Simulation summary

Compound	System	Functional	Remark	Energetically favored charge state with the Fermi level at the top of the valence band of amorphous InGaZnO$_{4}$ [e]	Defect charge state with the Fermi level at the conduction band edge of amorphous InGaZnO$_{4}$ [e]
N on O's site near the interface of amorphous Al2O3 on amorphous InGaZnO4	0.6 Å into the amorphous InGaZnO4 from interface 2, at a site bonded to 1 Al + 1 Ga + 1 In	r²SCAN	one site in one model; shallow levels aren't counted; includes a wider rearrangement of the stack; a more oxidized form may be more stable; its depth differs with its charge	5	0.00